Simulation summary

HSE06 with spin–orbit coupling gives Nb5Ga13 [Cmmm] an intrinsic thermopower at 300 K of 9 μV/K, an intrinsic thermopower at 600 K of 18 μV/K and an intrinsic thermopower at 900 K of 27 μV/K.
r²SCAN with spin–orbit coupling gives NaSb [P21/c] (remark: The undoped crystal's own electrons and holes change the coefficient by 10 μV/K or more up to 10¹⁸ per cm³ at 600 K and up to 10¹⁹ at 900 K, and the second set's often at heavier doping and lower temperature too. Those values, of which some even have their sign reversed, hang on the gap, and on giving electrons and holes the same relaxation time. r2SCAN usually makes a gap too narrow. HSE06 gives these bands a gap of 0.89 eV) an intrinsic thermopower at 600 K of -237 μV/K and an intrinsic thermopower at 900 K of -166 μV/K.
HSE06 with spin–orbit coupling gives orthorhombic ordered BaTe0.5Se1.5 [Immm] a thermoelectric power of the undoped crystal parallel to the c axis at 300 K of 11 μV/K, a thermoelectric power of the undoped crystal parallel to the c axis at 600 K of 23 μV/K and a thermoelectric power of the undoped crystal parallel to the c axis at 900 K of 33 μV/K.
r²SCAN with spin–orbit coupling gives monoclinic In3AsTe3 [Cm] (remark: The undoped crystal's own electrons and holes change the coefficient by 10 μV/K or more up to 10¹⁸ per cm³ at 300 K, up to 10¹⁹ at 600 K and up to 10²⁰ at 900 K, and the second set's often at heavier doping and lower temperature too. Those values, of which some even have their sign reversed, hang on the gap, and on giving electrons and holes the same relaxation time. r2SCAN usually makes a gap too narrow. HSE06 gives these bands a gap of 0.37 eV) an intrinsic thermopower along the most conductive direction at 300 K of -13 μV/K, an intrinsic thermopower along the most conductive direction at 600 K of 8 μV/K, an intrinsic thermopower along the most conductive direction at 900 K of 9 μV/K, an intrinsic thermopower along the second most conductive direction at 300 K of -161 μV/K, an intrinsic thermopower along the second most conductive direction at 600 K of -136 μV/K and an intrinsic thermopower along the second most conductive direction at 900 K of -139 μV/K.
r²SCAN with spin–orbit coupling predicts that monoclinic In2Te5 [C2/m] (remark: The undoped crystal's own electrons and holes change the coefficient by 10 μV/K or more up to 10¹⁹ per cm³ at 900 K, and the second set's often at heavier doping and lower temperature too. Those values hang on the gap, and on giving electrons and holes the same relaxation time. r2SCAN usually makes a gap too narrow. HSE06 gives these bands a gap of 1.07 eV) has an intrinsic thermopower at 600 K of -167 μV/K and an intrinsic thermopower at 900 K of -164 μV/K.
HSE06 with spin–orbit coupling gives Bi2SeS2 [R-3m] an intrinsic thermopower at 300 K of -591 μV/K, an intrinsic thermopower at 600 K of -256 μV/K and an intrinsic thermopower at 900 K of -163 μV/K.
HSE06 with spin–orbit coupling predicts that tetragonal Ca4BiSbO [I4mm] has an intrinsic thermopower at 600 K of -99 μV/K and an intrinsic thermopower at 900 K of -58 μV/K.
r²SCAN with spin–orbit coupling gives half-Heusler TiIrSb (remark: The undoped crystal's own electrons and holes change the coefficient by 10 μV/K or more up to 10¹⁹ per cm³ at 900 K, and the second set's often at heavier doping and lower temperature too. Those values hang on the gap, and on giving electrons and holes the same relaxation time. HSE06 gives these bands a gap of 1.59 eV) an intrinsic thermopower at 600 K of -137 μV/K and an intrinsic thermopower at 900 K of -45 μV/K.
r²SCAN with spin–orbit coupling predicts that rhombohedral KNdTe2 [R-3m] has an intrinsic Seebeck coefficient along the a axis at 600 K of 70 μV/K, an intrinsic Seebeck coefficient along the a axis at 900 K of -61 μV/K, a thermoelectric power of the undoped crystal parallel to the c axis at 600 K of -661 μV/K and a thermoelectric power of the undoped crystal parallel to the c axis at 900 K of -463 μV/K.
r²SCAN with spin–orbit coupling predicts that Tb3WB7 [Cmcm] (remark: The undoped crystal's own electrons and holes change the coefficient by 10 μV/K or more up to 10²¹ per cm³ at 300 K, up to 10²¹ at 600 K and up to 10²¹ at 900 K, and the second set's often at heavier doping and lower temperature too. Those values, of which some even have their sign reversed, hang on the overlap, and on giving electrons and holes the same relaxation time. r2SCAN can close a real gap. In the DFT code and without spin-orbit coupling, HSE06 gives these bands no gap) has an intrinsic thermopower at 300 K of -14 μV/K, an intrinsic thermopower at 600 K of 0 μV/K and an intrinsic thermopower at 900 K of 0 μV/K.
HSE06 with spin–orbit coupling predicts that NiAs-type MgTe has an intrinsic thermopower at 600 K of -487 μV/K and an intrinsic thermopower at 900 K of -363 μV/K.
r²SCAN with spin–orbit coupling predicts that Ba3In2O5Se [P4/mmm] (remark: The undoped crystal's own electrons and holes change the coefficient by 10 μV/K or more up to 10¹⁹ per cm³ at 900 K, and the second set's often at heavier doping and lower temperature too. Those values hang on the gap, and on giving electrons and holes the same relaxation time. r2SCAN usually makes a gap too narrow. HSE06 gives these bands a gap of 1.31 eV) has an intrinsic thermopower at 600 K of -511 μV/K and an intrinsic thermopower at 900 K of -362 μV/K.